Calculated properties

rev-vdW-DF2 run on Ti(CH3)Cl3 adsorbed on Si/Ti-terminated Ti5Si3(0001) (remark: the program warned about an electronic state; some starts fell apart, so it may be short-lived) finished: shortest bond from adsorbate Ti to surface Ti = 2.96 Å, shortest adsorbate-to-substrate Ti–Si bond distance = 2.98 Å, shortest adsorbate-to-substrate Cl–Ti bond distance = 2.37 Å, Ti–C bond distance in the adsorbate = 2.17 Å, C–H bond distance in the adsorbate = 1.10 Å, Ti–Cl bond distance in the adsorbate = 2.46 Å